RuO2 (P4_2/mnm), rutile-type structure, in tension along [001], other stresses relaxed; RPBE (remark: not checked against measurements; in r2SCAN an instability sets in before the peak); critical engineering strain εc at peak tensile stress 18.9 %
SiC (F-43m), in tension along [210], other stresses relaxed; DFT (r2SCAN) (remark: not checked against measurements); critical engineering strain εc at peak tensile stress 27.5 %
W (Pm-3n), A15 structure, in tension along [110], other stresses relaxed; DFT-PBEsol (remark: not checked against measurements; in r2SCAN an instability sets in before the peak); critical engineering strain εc at peak tensile stress 20 %
Re (P6_3/mmc), in tension along [0001], other stresses relaxed; RPBE (remark: not checked against measurements; in r2SCAN the structure is unstable, or nearly so, even before it's strained; earlier instabilities weren't tested); critical engineering strain εc at peak tensile stress 20 %
HfB2 (P6/mmm), AlB2-type structure, in tension along [0001], other stresses relaxed; DFT-PBEsol (remark: not checked against measurements); critical engineering strain εc at peak tensile stress 32.5 %
Pt (Fm-3m), in tension along [111], other stresses relaxed; RPBE (remark: not checked against measurements; sensitive to the electronic smearing; in r2SCAN an instability sets in before the peak); critical engineering strain εc at peak tensile stress 22.5 %
SnO2 (P4_2/mnm), rutile-type structure, in tension along [100], other stresses relaxed; RPBE (remark: not checked against measurements; in r2SCAN an instability sets in before the peak); critical engineering strain εc at peak tensile stress 25 %
V2AlC (P6_3/mmc), MAX-phase structure, in tension along [2-1-10], other stresses relaxed; RPBE (remark: not checked against measurements; in r2SCAN an instability sets in before the peak); critical engineering strain εc at peak tensile stress 24.1 %
RhAl (Pm-3m), in tension along [100], other stresses relaxed; RPBE (remark: not checked against measurements; in r2SCAN an instability sets in before the peak); critical engineering strain εc at peak tensile stress 55 %
ZnO (P6_3mc), wurtzite structure, in tension along [2-1-13], other stresses relaxed; DFT (r2SCAN) (remark: not checked against measurements); critical engineering strain εc at peak tensile stress 20 %
BeTe (F-43m), in tension along [111], other stresses relaxed; DFT (r2SCAN) (remark: not checked against measurements); critical engineering strain εc at peak tensile stress 12.5 %
Ag (Fm-3m), in tension along [111], other stresses relaxed; DFT-PBEsol (remark: not checked against measurements; in r2SCAN an instability sets in before the peak); critical engineering strain εc at peak tensile stress 22.5 %
NiGe (Pnma), MnP-type structure, axes b < a < c, in tension along [001], other stresses relaxed; DFT (r2SCAN) (remark: not checked against measurements); critical engineering strain εc at peak tensile stress 8.5 %